{"compound": "cubic Rb2Se(110)/tetragonal CuGaS2(101) interface", "method": "r²SCAN+rVV10 with HSE06 band edges", "VBM of Rb2Se relative to CuGaS2 [eV]": -0.408, "CBM of Rb2Se relative to CuGaS2 [eV]": 0.0393}
{"compound": "cubic YB12(100) covered by cubic Sr3SnO(100)", "method": "r²SCAN+rVV10", "ideal work of separation (W_sep) [J/m²]": 2.23, "closest atomic contact across the interface [Å]": 1.55, "contact potential difference Φ(Sr3SnO) − Φ(YB12) [eV]": -2.24}
{"compound": "cubic HoRh(100) contact on monoclinic ZrO2(11-1)", "method": "r²SCAN+rVV10 with HSE06 band edges", "remark": "this method failed a lab check: a barrier's change between two metals on one substrate; 4f levels left out", "φBn [eV]": 0.754, "φBp [eV]": 4.45}
{"compound": "cubic CuI(100)/tetragonal SrS2(001) interface, lattice match 2", "method": "r²SCAN+rVV10 with HSE06 band edges", "VBM of CuI relative to SrS2 [eV]": -0.0416, "CBM of CuI relative to SrS2 [eV]": 0.138}
{"compound": "cubic ZnSe(100)/trigonal BaMg2Sb2(0001) interface", "method": "r²SCAN+rVV10 with HSE06 band edges", "VBM of ZnSe relative to BaMg2Sb2 [eV]": -1.06, "CBM of ZnSe relative to BaMg2Sb2 [eV]": 0.111}
{"compound": "cubic ordered Ga0.875Al0.125Sb", "space_group": "F-43m", "method": "r²SCAN+rVV10", "D_calc [g/cm3]": 5.42, "formation energy with respect to competing phases [meV/atom]": 1, "cohesive energy per atom [eV per atom]": 3.17}
{"compound": "tetragonal AlInP2(112) [zincblende (110)] covered by cubic CuBr(110), lattice match 2", "method": "r²SCAN+rVV10", "ideal work of separation (W_sep) [J/m²]": 1.15, "closest atomic contact across the interface [Å]": 2.17, "potential step due to the interface dipole [eV]": -0.157}
{"compound": "tetragonal CoSn2(110) covered by tetragonal RuO2(101)", "method": "r²SCAN+rVV10", "ideal work of separation (W_sep) [J/m²]": 1.92, "closest atomic contact across the interface [Å]": 1.85, "contact potential difference Φ(RuO2) − Φ(CoSn2) [eV]": 0.881}
{"compound": "cubic Ti3AlN(110) contact on rhombohedral BaGeF6(01-12)", "method": "r²SCAN+rVV10 with HSE06 band edges", "remark": "this method failed a lab check: a barrier's change between two metals on one substrate", "φBn [eV]": 1.00, "φBp [eV]": 7.55}
{"compound": "cubic Ca4Al6O13(100) covered by cubic LiF(100)", "method": "r²SCAN+rVV10", "ideal work of separation (W_sep) [J/m²]": 0.538, "closest atomic contact across the interface [Å]": 1.84, "potential step due to the interface dipole [eV]": -0.544}
{"compound": "orthorhombic YBO3(100)/cubic ZrO2(110) interface", "method": "r²SCAN+rVV10 with HSE06 band edges", "VBM of YBO3 relative to ZrO2 [eV]": -0.778, "CBM of YBO3 relative to ZrO2 [eV]": 1.34}
{"compound": "Sc6Al2N", "space_group": "Fm-3m", "method": "r²SCAN", "remark": "the magnetic order is undecided", "largest local moment [Bohr magnetons]": 0.06, "volume magnetization μ0M [T]": 0.06, "absolute DOS spin polarization at EF [%]": 2, "FM stabilisation energy against the most favourable competing order [meV per magnetic atom]": 1}
{"compound": "hexagonal Pa2HfSiN2", "space_group": "P63/mmc", "system": "(10-10)-oriented surface", "method": "r²SCAN", "surface energy σ [J/m²]": 1.5}
{"compound": "cubic BN(110) covered by cubic Fe(110)", "method": "r²SCAN+rVV10", "closest atomic contact across the interface [Å]": 2.09, "potential step due to the interface dipole [eV]": -0.387}
{"compound": "hexagonal GaS(0001)/hexagonal Sc2O2S(0001) interface, lattice match 2", "method": "r²SCAN+rVV10 with HSE06 band edges", "VBM of GaS relative to Sc2O2S [eV]": -0.129, "CBM of GaS relative to Sc2O2S [eV]": -1.09}
{"compound": "rhombohedral InF3(10-14)/rhombohedral Al2O3(11-23) interface", "method": "r²SCAN+rVV10 with HSE06 band edges", "VBM of InF3 relative to Al2O3 [eV]": -3.27, "CBM of InF3 relative to Al2O3 [eV]": -5.03}